r2SCAN ΔSCF run on amorphous InGaZnO4 quenched at 270 K/ps, Ga atom (neighbours O at 1.81, 1.90, 1.93, 1.97 and 2.12 Å; nearest metal Ga at 2.86 Å), quenched structure 5, no defects (remark: not checked against measurements; a learned potential made the glass) finished: core-level Ga 2p binding-energy shift (relative to its element's mean in the defect-free film) = -0.35 eV